Calculated properties

When a neutral Ca vacancy (V_Ca) in rhombohedral Ca₂PdAl₃ (R3̄m, no. 166) (24-atom cell) is calculated with HSEsol, the DOS within ~0.4 eV of EF is 0.388 states/eV per atom.